DFT results

Be<sub>2</sub>Hg<sub>2</sub>MgS<sub>5</sub> (I-4m2); MN12-L; electron effective mass m* 0.23 m0
Pd<sub>2</sub>PuSi<sub>2</sub> (I4/mmm), +1.6% (110) biaxial strain; LDA+SOC; electronic density of states near the Fermi level (within about 0.4 eV) 1.348 states/eV per atom; max. atomic spin moment m<sub>s</sub> 4.455 Bohr magnetons; maximum absolute local orbital moment 2.795 Bohr magnetons